{"compound": "NbCl₅ on β-Si₃N₄(0001) with surface coverages of 6.0 NH₂/nm² and 6.0 NH/nm²", "system": "adsorbed without dissociation, 0.67/nm²", "method": "HSE06-D3//r²SCAN+rVV10", "remark": "not checked against measurements", "adsorption energy (negative if bound) [eV]": -1.62}
{"compound": "W(NtBu)2(NMe2)2 adsorbed on hydroxylated anatase TiO2(001), with 4.7 terminal OH per nm²", "system": "adsorbed without dissociation, 0.39/nm²", "method": "r²SCAN+rVV10", "remark": "not checked against measurements; the real surface's reconstruction is left out", "adsorption energy (negative if bound) [eV]": -1.83}
{"compound": "H₂O adsorbed on an α-cristobalite SiO₂(101) slab carrying 4.9 Si-H per nm²", "system": "adsorbed without dissociation, 0.61/nm²", "method": "HSE06-D3//r²SCAN+rVV10", "remark": "not checked against measurements", "adsorption energy (negative if bound) [eV]": -0.23}
{"compound": "AlMe2Cl adsorbed on Ru(0001), with a full layer of H in fcc hollows", "system": "adsorbed without dissociation, 0.99/nm²", "method": "r²SCAN+rVV10 in VASP", "remark": "not checked against measurements; counts from the monomer, though the vapour can be largely dimers", "adsorption energy (negative if bound) [eV]": -0.61}
{"compound": "FeCp2 adsorbed on hydroxylated α-Al2O3(0001), with 15.3 bridging OH per nm²", "system": "coverage 0.73 per nm², intact", "method": "HSE06-D3//r²SCAN+rVV10", "remark": "not checked against measurements", "adsorption energy (negative if bound) [eV]": -0.81}
{"compound": "SiCl4 adsorbed on bare Au(111)", "system": "coverage 0.86 per nm², intact", "method": "r²SCAN+rVV10", "remark": "this method missed its lab check; the real surface's reconstruction is left out", "adsorption energy (negative if bound) [eV]": -0.56}
{"compound": "EtOH adsorbed on Si(111), with one CH3 on each top Si atom", "system": "adsorbed without dissociation, 0.87/nm²", "method": "rev-vdW-DF2//r²SCAN+rVV10", "remark": "not checked against measurements", "adsorption energy (negative if bound) [eV]": -0.21}
{"compound": "AlI₃* on Al/Sc-terminated Al₃Sc(111)", "method": "optB88-vdW//rev-vdW-DF2", "remark": "the same calculation in rev-vdW-DF2 missed its lab check", "adsorption energy (negative if bound) [eV]": -2.54, "formation energy (against Al(s), HI(g) and H2(g)) [eV]": -5.50}
{"compound": "Cl* on N-precovered, Si-terminated tetragonal MoSi₂(112) (7.3 N/nm²)", "system": "slab area 1.24 × 10⁻¹⁴ cm² per cell", "method": "rev-vdW-DF2", "remark": "this method missed its lab check on clean surfaces; the surface itself rearranges; the layer has a lower arrangement that the search missed; may include a further rebuilding of the surface", "adsorption energy (negative if bound) [eV]": -3.77, "change in adsorption energy from the clean surface (positive if weaker) [eV]": 0.01}
{"compound": "AlCl₃ on C(100)-(2×1):H with one H per dimer carbon", "system": "adsorbed without dissociation, 0.99/nm²", "method": "CCSD(T)-corrected RPA+rSE//r²SCAN+rVV10", "remark": "not checked against measurements; counts from the monomer, though the vapour can be largely dimers", "adsorption energy (negative if bound) [eV]": -0.38}
{"compound": "ZnEt2 adsorbed on bare Cu2O(111)", "system": "coverage 0.81 per nm², intact", "method": "HSE06-D3//r²SCAN+rVV10", "remark": "not checked against measurements; at best metastable, as a reacted form is lower in r2SCAN+rVV10", "adsorption energy (negative if bound) [eV]": -2.04}
{"compound": "CoH(PF₃)₄* on Al/Co-terminated CoAl(110)", "method": "rev-vdW-DF2", "remark": "this method missed its lab check", "adsorption energy (negative if bound) [eV]": -0.54, "formation energy (against Co(s), HF(g), PH3(g) and H2(g)) [eV]": -8.23}
{"compound": "MoCl₃/Mo₃Si(110) (Si-terminated)", "method": "optB88-vdW//rev-vdW-DF2", "remark": "the same calculation in rev-vdW-DF2 missed its lab check", "adsorption energy (negative if bound) [eV]": -4.09, "formation energy (against Mo(s), HCl(g) and H2(g)) [eV]": -3.30}
{"compound": "GaMe3 adsorbed on Ir(111), with a quarter layer of O in fcc hollows (2×2)", "system": "coverage 0.98 per nm², intact", "method": "vdW-DF2", "remark": "not checked against measurements; at best metastable, as a reacted form is lower in r2SCAN+rVV10", "adsorption energy (negative if bound) [eV]": -0.59}
{"compound": "Al(N(CH3)2)2F adsorbed on Al-terminated Al3Ti(110)", "method": "rev-vdW-DF2", "remark": "this method missed its lab check", "adsorption energy (negative if bound) [eV]": -2.84, "formation energy (against Al(s), CH4(g), NH3(g), HF(g) and H2(g)) [eV]": -0.87}
{"compound": "SiMe3(NMe2) adsorbed on hydroxylated β-Ga2O3(010), with 5.8 terminal OH and 5.8 bridging OH per nm²", "system": "adsorbed without dissociation, 0.73/nm²", "method": "r²SCAN+rVV10", "remark": "not checked against measurements", "adsorption energy (negative if bound) [eV]": -0.95}